Co6HfSi4 (space group P-6m2) / r2SCAN meta-GGA / density of states within about 0.4 eV of the Fermi level 0.580 states/eV per atom